[LDA] yttrium copper oxide Y2Cu2O5 (C2/m, #12), (100) surface plane, d_slab = 11.5 Å (remark: doubtful: it includes the strain energy of another functional's geometry): surface energy = 0.94 J/m2
[PET-MAD-S 1.6 (machine-learned potential)] titanium tantalum silicide Ti2TaSi2 (P4/mbm, #127), (101) surface plane, d_slab = 9.0 Å: surface energy = 2.72 J/m2
[HSE06] CaAg2GeS4 (I222), (100) surface, 10.2 Å film: surface energy = 0.29 J/m2
[LDA] Au-Al compound Au2Al (I41/amd, #141), (001) surface plane, d_slab = 22.8 Å (remark: doubtful: it includes the strain energy of another functional's geometry): surface energy = 0.78 J/m2
[r²SCAN] Cu2 Mg1 Se4 Si1 (I-42m, #121), (100) surface plane, d_slab = 14.2 Å: surface energy = 0.82 J/m2
[HSE06] Zr2RhAu6 (C2/m), (100) surface, 12.0 Å film (remark: doubtful: it includes the strain energy of another functional's geometry): surface energy = 1.32 J/m2
[PBEsol] GdPdAl (P-62m), (10-10) surface, 18.5 Å film: surface energy = 1.45 J/m2
[MS0] La-Zn-Al compound LaZn3Al (I4mm, #107), (100) surface plane, d_slab = 8.6 Å (remark: doubtful: it includes the strain energy of another functional's geometry): surface energy = 1.23 J/m2
[MACE-MPA-0 (machine-learned potential)] HfNb2Mo8 (C2/m), (001) surface, 20.6 Å film: surface energy = 2.85 J/m2
[HSE06] Zr-Nb-Bi compound Zr3NbBi (C2/m, #12), (100) surface plane, d_slab = 10.9 Å (remark: doubtful: it includes the strain energy of another functional's geometry): surface energy = 1.74 J/m2
[r2SCAN+D3(BJ)] Ca1 N1 Rh1 Si1 (P4/nmm, #129), (100) surface plane, d_slab = 7.7 Å: surface energy = 1.72 J/m2
[PBEsol] scandium indium tin carbide Sc4InSnC2 (P-6m2, #187), (11-20) surface plane, d_slab = 8.3 Å: surface energy = 1.59 J/m2
[r²SCAN] iron niobium oxide Fe2Nb2O7 (C2/m, #12), (010) surface plane, d_slab = 4.0 Å: surface energy = 0.62 J/m2
[HSE06] Mg-Hf-Ni-Al compound MgHf2Ni4Al (P-3m1, #164), (11-20) surface plane, d_slab = 10.3 Å (remark: doubtful: it includes the strain energy of another functional's geometry): surface energy = 1.90 J/m2
[PBEsol] Ba2SH2 (P-3m1), (11-20) surface, 8.9 Å film: surface energy = 0.53 J/m2
[Stillinger-Weber (force field)] zinc cadmium sulfide Zn2CdS3 (Cmc21, #36), (110) surface plane, d_slab = 11.7 Å: surface energy = 1.06 J/m2
[MS-PBEl] Ta-Ag compound Ta8Ag (I4/mmm, #139), (100) surface plane, d_slab = 9.6 Å (remark: doubtful: it includes the strain energy of another functional's geometry): surface energy = 3.16 J/m2
[LDA] calcium nickel germanide CaNiGe (P4/nmm, #129), (100) surface plane, d_slab = 10.3 Å (remark: doubtful: it includes the strain energy of another functional's geometry): surface energy = 1.13 J/m2
[SCAN+rVV10] Co2AlSi (P4/mmm), (110) surface, 15.2 Å film (remark: doubtful: it includes the strain energy of another functional's geometry): surface energy = 2.42 J/m2
[r²SCAN] Mn-Au-Ag compound MnAu4Ag (P4/mmm, #123), (101) surface plane, d_slab = 12.5 Å (remark: not the ground state): surface energy = 1.25 J/m2
[rev-vdW-DF2] lead zinc sulfide Pb3Zn2S5 (C2/m, #12), (010) surface plane, d_slab = 6.1 Å (remark: doubtful: it includes the strain energy of another functional's geometry): surface energy = 0.50 J/m2
[PBEsol] Sr2CaAg3 (P-3m1), (11-20) surface, 8.0 Å film: surface energy = 0.59 J/m2
[r2SCAN+SOC] francium copper arsenide FrCuAs (C2/m, #12), (010) surface plane, d_slab = 8.3 Å (remark: doubtful: it includes the strain energy of another functional's geometry): surface energy = 0.65 J/m2
[MEAM (force field)] Mn-Fe compound Mn2Fe (C2/m, #12), (100) surface plane, d_slab = 13.0 Å: surface energy = 1.66 J/m2